First-principles data

NbCoRu in P63/mmc, (11-20) surface | RPA, on RPBE's structures | adsorption energy ΔE_ads of H at the random-phase approximation (RPA) level: -0.79 eV